DFT results

compound  space group  system  functional  remark  result
LiPN2  I-42d  -  PBEsol  without LO-TO splitting  highest zone-center phonon frequency 1038 cm⁻¹
NaLaSnO4  P4/nmm  -  r2SCAN+D3(BJ)  -  calculated band gap 2.97 eV
NbRuMo  P3m1  -  r2SCAN  -  volume 15.7 Å³ per atom
Ag2ZnPbSe4  I-42m  pressurized to 3 GPa  r2SCAN  -  volume 25.7 Å³ per atom
Hg2Zn4Se3Te3  P3m1  -  PBE0  -  calculated band gap 0.84 eV
Ru3Ni  P-6m2  -  HSE06  -  calculated band gap 0.00 eV
RbHgAlF6  P312  on the lattice of RbHgGaF6  N12  -  lowest optical phonon at the zone centre (negative if imaginary) 63.08 cm⁻¹
TiIrGa5  P4/mmm  -  BEEF-vdW  -  density of states within about 0.2 eV of the Fermi level 0.495 states/eV per atom
HfGe2TiO8  Cmm2  -  r2SCAN  -  bulk modulus 237 GPa
Na2LiIrBr6  P-3m1  -  PBEsol  -  lowest optical phonon at the zone centre (negative if imaginary) -52.28 cm⁻¹; mean electronic relative permittivity 3.468; long-wavelength refractive index (mean over directions) 1.862; birefringence (extraordinary less ordinary index) -0.065
SrMnRuP2  I-4m2  -  r2SCAN  not the ground state; doubtful: it relaxed to a cell whose proportions differ from the given one's by over 8%  lowest optical phonon at the zone centre (negative if imaginary) 100.0 cm⁻¹
AuMgCuZn  F-43m  on the lattice of AuAgCuZn  HSE06  -  density of states within about 0.2 eV of the Fermi level 0.224 states/eV per atom; mean Fermi velocity 14.71 10⁵ m/s